* Zr6CN5 (space group P-3m1, trigonal), neutral carbon self-interstitial (C_{i}), 36-atom supercell: DFT (r2SCAN) density of states within about 0.4 eV of the Fermi level 0.275 states/eV per atom
* Li4PbSe2I2 (space group P4/mmm, tetragonal), substitutional sulfur impurity at the iodine site (S_{I}) (8-fold site), S doping level: 25%: DFT (PBE) net spin moment of the cell 1 μB, largest spin moment on one atom 0.088 μB
* Al4BiAs2Sb (space group R3m), (11-20) surface, 10.7 Å film: rev-vdW-DF2 electron affinity 4.48 eV
* NbMoSSe3 (space group P3m1, trigonal), neutral molybdenum-on-selenium antisite defect (Mo_{Se}) (site 1 of 3), 24-atom supercell: rev-vdW-DF2 density of states within about 0.4 eV of the Fermi level 0.513 states/eV per atom
* elemental silicon(1 1 0) surface, slab thickness 9.6 Å, H-passivated: vdW-DF-cx ionization energy 4.80 eV
* 1T-SnSSe: PET-MAD-S 1.6+D3(BJ) (machine-learned potential) formation energy -0.50 eV/atom
* Ta3NbN4O4 (space group P1, triclinic): DFT (PBE) volume 13.7 Å³/atom
* ScInO3 (space group R-3), (0001) surface, 19.1 Å film: SCAN ionization energy 6.43 eV
* zinc-blende InP (space group F-43m): PBE0@PBE theoretical band gap 1.69 eV; vs expt.: band gap = 1.34 eV (zinc blende, 300 K)
* Ta3AsP2 (space group Cm, monoclinic): DFT (PBEsol) formation energy -0.88 eV/atom
* NbS2Cl2 (space group C2/m, monoclinic), isolated sheet, 1 monolayer: SevenNet-0+D3(BJ) (machine-learned potential) cleavage energy 0.31 J/m2
* In5Al3P2Sb6 (space group Pm, monoclinic), substitutional nitrogen impurity at the phosphorus site (N_{P}) (next to 3 Al and 1 In), substitution level 1/4: DFT (PBEsol) lattice constant a 8.773 Å, lattice constant b 4.339 Å, lattice constant c 12.09 Å, mean distance from the doped site to its 4 nearest neighbours 2.075 Å, change in volume per atom -3.691 %
* PtCu (space group C2/m, monoclinic): DFT (PBEsol) density of states within about 0.2 eV of the Fermi level 0.660 states/eV per atom
* Ti3CN2 (space group P-3m1), (10-10) surface, 10.5 Å film: DFT (PBE) mean distance to the nearest neighbour 2.020 Å, distance between the film's outermost nuclei 9.221 Å, shortest distance between two atoms 1.893 Å
* Al2PAs (space group R3m, rhombohedral), neutral aluminum vacancy (V_{Al}) (next to 1 As and 3 P), 28-atom supercell, referenced to the pure elements: PET-OMat-S+D3(BJ) (machine-learned potential) formation energy 4.97 eV
* ZrTaC2 (space group R-3m, rhombohedral): MACE-MPA-0 (machine-learned potential) volume 12.0 Å³/atom
* Sb4Te3Se3 (space group Cm), (010) surface, 4.1 Å film: DFT (PBE) ionization energy 4.48 eV
* α-calcium metal: r²SCAN+D3(BJ) density of states within about 0.4 eV of the Fermi level 1.029 states/eV per atom, shear modulus (Hill average) 9.90 GPa, Young's modulus (Hill average) 25.27 GPa, elastic constant C11 23.85 GPa, elastic constant C12 16.33 GPa, elastic constant C44 18.48 GPa; vs expt.: shear modulus = 7.4 GPa (fcc), Young's modulus = 20 GPa (fcc), C11 = 22.8 GPa (single crystal), C12 = 18 GPa, C44 = 14 GPa (single crystal)
* ScHO2 (space group Cmc2_1, orthorhombic), isolated sheet, 1 monolayer: vdW-DF-cx theoretical band gap 4.57 eV
* NiCuSb2 (space group P-3m1, trigonal): rSCAN density of states within about 0.4 eV of the Fermi level 0.365 states/eV per atom
* TiZnTe4(1 0 0) surface (space group P2/m, monoclinic), film thickness 17.7 Å: r²SCAN+SOC density of states within about 0.2 eV of the Fermi level 0.448 states/eV per atom
* Cu2InGaO4 (space group P-3m1, trigonal): DFT (PBEsol) (remark: doubtful) hole mass (harmonic mean over directions) 2.918 m_e
* HgZnTe2 (space group P-4m2, tetragonal): PET-OMat-S (machine-learned potential) bulk modulus 37 GPa
* cadmium(II) telluride (space group I-4m2, tetragonal), +0.75% biaxial strain in the (001) plane: HSE06@PBE theoretical widest gap near the Fermi level 1.454 eV, theoretical gap between filled and empty levels 1.454 eV; vs expt.: unstrained CdTe (sphalerite, F-43m): band gap = 1.5 eV (at Γ)
* elemental iron(1 1 1) surface (space group Fm-3m, cubic), film thickness 17.7 Å: EAM (force field) surface energy 2.16 J/m2; vs expt.: Fe (Im-3m): mean surface energy = 1.95 J/m²
* InGa2AlO6 (space group R3, rhombohedral), substitutional lead impurity at the indium site (Pb_{In}), substitution level 1/4: DFT (LDA) largest spin moment on one atom 0.235 μB
* WTi3O8 (space group Cmmm), V substituting for Ti (site 1 of 2), 1 in 6: DFT (LDA) (remark: doubtful: it includes the strain energy of another functional's geometry) substitution energy 1.91 eV
* In2Ga2SSe3 (space group Cm, monoclinic), isolated sheet, number of layers: 2: DFT (LDA) (remark: doubtful) ionization energy 5.69 eV
* Li2Cu2SeTe (space group P4mm, tetragonal), substitutional arsenic impurity at the tellurium site (As_{Te}), substitution level 1/4: DFT (r2SCAN) substitution energy 0.38 eV
* ScGaO3(1 0 0) surface (space group C2/m, monoclinic), film thickness 18.8 Å: DFT (PBEsol) surface energy 0.61 J/m2
* FeCo3(1 1 1) surface (space group Pm-3m, cubic), film thickness 4.0 Å: DFT (PBEsol) density of states within about 0.2 eV of the Fermi level 1.426 states/eV per atom, spin polarisation near the Fermi level -69.40 %, largest spin moment on one atom 2.654 μB
* TiSiC2 (space group R3m), (11-20) surface, 6.3 Å film: DFT (PBEsol) electron affinity 3.54 eV